Computed values

crystal; space group; system; theory; remark; result
C1 Hf1 N1 Ti1; R3m, No. 160; -; DFT (PBEsol); -; "bulk resistivity × MFP, basal plane 9.809 10⁻¹⁶ Ω m²; ρ0 × λ (∥ c) 9.243 10⁻¹⁶ Ω m²"
nickeline (NiAs); P63/mmc; -; DFT (PBEsol); -; "bulk resistivity × MFP, basal plane 8.229 10⁻¹⁶ Ω m²; ρ0 × λ (∥ c) 7.660 10⁻¹⁶ Ω m²"
Ge2 Ta1 Zr1; R3̄m, No. 166; -; DFT (PBE); -; "bulk resistivity × MFP, basal plane 15.32 10⁻¹⁶ Ω m²; ρ0 × λ (∥ c) 14.64 10⁻¹⁶ Ω m²"
delta-AuSn; P6₃/mmc, No. 194; -; DFT (PBEsol); -; "bulk resistivity × MFP, basal plane 10.43 10⁻¹⁶ Ω m²; ρ0 × λ (∥ c) 11.99 10⁻¹⁶ Ω m²"
Ag2 Ni1 Ru1; R3m, No. 160; in the RuNiCu₂ lattice; DFT (PBE); -; "bulk resistivity × MFP, basal plane 6.223 10⁻¹⁶ Ω m²; ρ0 × λ (∥ c) 13.46 10⁻¹⁶ Ω m²"
Nb2CO; P3m1; on the lattice of Nb2CN; DFT (PBE); -; "bulk resistivity × MFP, basal plane 26.50 10⁻¹⁶ Ω m²; ρ0 × λ (∥ c) 28.07 10⁻¹⁶ Ω m²"
Al3 Ni1; I4/mmm, No. 139; -; DFT (PBEsol); -; "bulk resistivity × MFP, basal plane 7.114 10⁻¹⁶ Ω m²; ρ0 × λ (∥ c) 7.617 10⁻¹⁶ Ω m²"
L1₁-ordered PtCu; -; under an applied pressure of 12 GPa; DFT (LDA); -; "bulk resistivity × MFP, basal plane 6.365 10⁻¹⁶ Ω m²; ρ0 × λ (∥ c) 13.69 10⁻¹⁶ Ω m²"
Ag1 Cu2 Pt1; R3̄m, No. 166; in the NiAgCu₂ lattice; DFT (PBEsol); -; "bulk resistivity × MFP, basal plane 7.097 10⁻¹⁶ Ω m²; ρ0 × λ (∥ c) 10.49 10⁻¹⁶ Ω m²"
1T-TiTe₂; P3̄m1, No. 164; -; PBE+D3(BJ); -; "bulk resistivity × MFP, basal plane 16.06 10⁻¹⁶ Ω m²; ρ0 × λ (∥ c) 47.46 10⁻¹⁶ Ω m²; Hill-averaged Poisson ratio 0.230; vL (polycrystal) 3.437 km/s; isotropic aggregate VS 2.036 km/s; Debye characteristic temperature from elastic data 229.2 K"
HfSiCN; R3m; -; DFT (PBEsol); -; "bulk resistivity × MFP, basal plane 11.20 10⁻¹⁶ Ω m²; ρ0 × λ (∥ c) 11.28 10⁻¹⁶ Ω m²"
In1 Pb1; R3̄m, No. 166; in the HgIn lattice; DFT (PBEsol); -; "bulk resistivity × MFP, basal plane 7.176 10⁻¹⁶ Ω m²; ρ0 × λ (∥ c) 6.125 10⁻¹⁶ Ω m²"
δ-WN; -; -; DFT (PBEsol); -; "bulk resistivity × MFP, basal plane 5.421 10⁻¹⁶ Ω m²; ρ0 × λ (∥ c) 4.838 10⁻¹⁶ Ω m²"
NbCrCN; P3m1; on the lattice of NbMoCN; DFT (PBE); doubtful; "bulk resistivity × MFP, basal plane 14.48 10⁻¹⁶ Ω m²; ρ0 × λ (∥ c) 29.46 10⁻¹⁶ Ω m²"
CaC2-type LaC₂; -; -; DFT (PBEsol); -; "bulk resistivity × MFP, basal plane 14.30 10⁻¹⁶ Ω m²; ρ0 × λ (∥ c) 9.814 10⁻¹⁶ Ω m²"
Al3 N2 P1; P3m1, No. 156; -; DFT (PBE); -; "bulk resistivity × MFP, basal plane 40.21 10⁻¹⁶ Ω m²; ρ0 × λ (∥ c) 67.59 10⁻¹⁶ Ω m²; Hill-averaged Poisson ratio 0.290; Vickers hardness HV from an empirical formula 9.170 GPa; vL (polycrystal) 8.453 km/s; isotropic aggregate VS 4.596 km/s"
Al1 Rh3; P6̄m2, No. 187; -; DFT (PBEsol); -; "bulk resistivity × MFP, basal plane 6.158 10⁻¹⁶ Ω m²; ρ0 × λ (∥ c) 12.62 10⁻¹⁶ Ω m²"
Au2 Y1; I4/mmm, No. 139; in the ScAu₂ lattice; DFT (PBEsol); -; "bulk resistivity × MFP, basal plane 14.43 10⁻¹⁶ Ω m²; ρ0 × λ (∥ c) 13.97 10⁻¹⁶ Ω m²"
In; I4/mmm; -; PBE+D4; -; "bulk resistivity × MFP, basal plane 6.852 10⁻¹⁶ Ω m²; ρ0 × λ (∥ c) 7.648 10⁻¹⁶ Ω m²"
Ir1 Mo1; P3̄m1, No. 164; -; DFT (PBEsol); -; "bulk resistivity × MFP, basal plane 5.958 10⁻¹⁶ Ω m²; ρ0 × λ (∥ c) 10.96 10⁻¹⁶ Ω m²"
hexagonal NbB₂; -; -; DFT (PBE); -; "bulk resistivity × MFP, basal plane 6.104 10⁻¹⁶ Ω m²; ρ0 × λ (∥ c) 5.867 10⁻¹⁶ Ω m²"
Ga2 Hf1; P6/mmm, No. 191; -; DFT (PBE); -; "bulk resistivity × MFP, basal plane 20.06 10⁻¹⁶ Ω m²; ρ0 × λ (∥ c) 6.854 10⁻¹⁶ Ω m²"
Nb1 Si2 Ti1; R3̄m, No. 166; -; DFT (PBEsol); -; "bulk resistivity × MFP, basal plane 12.45 10⁻¹⁶ Ω m²; ρ0 × λ (∥ c) 18.14 10⁻¹⁶ Ω m²"
TiRhAl2; R-3m; -; DFT (PBE); -; "bulk resistivity × MFP, basal plane 9.204 10⁻¹⁶ Ω m²; ρ0 × λ (∥ c) 8.724 10⁻¹⁶ Ω m²"
AlAg; R-3m; -; DFT (PBEsol); -; "bulk resistivity × MFP, basal plane 7.349 10⁻¹⁶ Ω m²; ρ0 × λ (∥ c) 11.95 10⁻¹⁶ Ω m²"
hcp Mg; P63/mmc; -; LDA (VWN); -; "bulk resistivity × MFP, basal plane 9.519 10⁻¹⁶ Ω m²; ρ0 × λ (∥ c) 8.513 10⁻¹⁶ Ω m²"
1T-TiSe2; P-3m1; -; DFT (LDA); -; "bulk resistivity × MFP, basal plane 25.79 10⁻¹⁶ Ω m²; ρ0 × λ (∥ c) 44.80 10⁻¹⁶ Ω m²"
AlB2-type MoB₂; -; in the TaB₂ lattice; DFT (PBE); -; "bulk resistivity × MFP, basal plane 5.877 10⁻¹⁶ Ω m²; ρ0 × λ (∥ c) 4.694 10⁻¹⁶ Ω m²"
BaZn2B2; I4/mmm; -; DFT (PBE); -; "bulk resistivity × MFP, basal plane 10.90 10⁻¹⁶ Ω m²; ρ0 × λ (∥ c) 26.75 10⁻¹⁶ Ω m²; Hill-averaged Poisson ratio 0.281; vL (polycrystal) 4.355 km/s; isotropic aggregate VS 2.405 km/s; Debye characteristic temperature from elastic data 308.1 K"
Ba2 N1; R3̄m, No. 166; -; DFT (PBEsol); -; "bulk resistivity × MFP, basal plane 22.57 10⁻¹⁶ Ω m²; ρ0 × λ (∥ c) 87.02 10⁻¹⁶ Ω m²"
alpha-Ta2C; P-3m1; -; DFT (PBEsol); -; "bulk resistivity × MFP, basal plane 24.37 10⁻¹⁶ Ω m²; ρ0 × λ (∥ c) 19.93 10⁻¹⁶ Ω m²"
ZrTe2; P-3m1; at 2 GPa; PBE+D3(BJ); -; "bulk resistivity × MFP, basal plane 18.98 10⁻¹⁶ Ω m²; ρ0 × λ (∥ c) 54.43 10⁻¹⁶ Ω m²"